Simulation summary

Formula  Space group  Functional  Electron effective mass [m_0]
Au1 Ge1 Rh1 S4  Imma  hybrid DFT (HSE06)  0.32